Computed values

Crystal, Symmetry, System, Method, Remark, Computed energy gap [eV]
MgHf2Ir3, P4/mmm, "(110) face, 6.7 Å film", MGGAC, -, 0.00
ordered Rb0.5Li0.5Cl, P4/nmm, "(100) face, 7.1 Å film", r2SCAN, -, 5.53
Sc2Au3In, P-3m1, "(10-10) face, 4.1 Å film", PBEsol, -, 0.00
HfNbSn2S8, Pm, "sheet, 2 layers", MS-PBEl, -, 0.00
thallium nickelate, Pnma, "(100) face, 8.0 Å film", HSE06, doubtful, 0.38
Ba3LaAg4, P4/mmm, -, HISS, -, 0.00
CdZn2O3, Cmc21, -, evGW@r2SCAN, -, 2.04
ordered Ba0.5Ca1.5Ge, Pmc2_1, "(110) face, 8.6 Å film", HSE06, -, 0.47
Nb2SiSTe, P3m1, -, HSE06+D3(BJ), -, 0.00
Sc5Co4Ga, P4/mmm, "(110) face, 6.6 Å film", HSEsol, -, 0.00
Ti6Ni2N, C2/m, "(100) face, 5.0 Å film", PBEsol+DMFT, -, 0.00
Pt2GeBi, Pbcm, "(010) face, 7.3 Å film", r2SCAN, -, 0.00
MnRu2As, Fm-3m, "(110) face, 4.2 Å film", PBEsol, -, 0.00
Mo2As3, P2_1/m, -, LDA, -, 0.00
LaCu2P2, -, "(10-11) film, about 12 Å thick (on the ordered crystal's own axes), with Hf for the outermost La", HSE06, -, 0.00
CdZnSiGeAs4, I-4, -, HSE06, -, 1.32
GeSi3, Pmmn, "(001) surface, 16.4 Å film, hydrogen-capped", HSE06, -, 1.47
Mo2SSeTe2, C2/m, "sheet, 2 layers", r2SCAN, -, 0.70
MgHfZn, P4/nmm, "(100) face, 9.6 Å film", HSEsol+SOC, -, 0.00
Ni3AuSn6, R-3m, -, HSE06, -, 0.00
ThAsS, P4/nmm, "(101) face, 3.6 Å film", HSE06, -, 0.00
Ti2CoGa, P4/mmm, "(110) face, 9.8 Å film", r2SCAN, -, 0.00
ordered Cs0.25Rb0.75Hg, P1, -, HSE12s+SOC, -, 0.00
CoNi3Cu10, C2, -, HSE06, -, 0.00
MgMnCu2S4, I-42m, "(100) face, 8.0 Å film", r2SCAN, -, 0.20
La4SbTe2Se, P2/m, -, SOGGA, -, 0.00
ScNi8P2, C2/m, -, HSE06, -, 0.00
Y3Ru2Ge4, C2/m, -, r2SCAN, -, 0.00
Mg8S3O2SeTe2, Pmm2, -, HSE12s, -, 0.73
RbInP, C2/m, "(010) face, 10.4 Å film", PBEsol, -, 0.47
Sr4Li3AgTe4F4, I-42m, -, HSE06, -, 3.29
RhZnSb, F-43m, "(110) surface, 4.3 Å film", HSE06, -, 0.00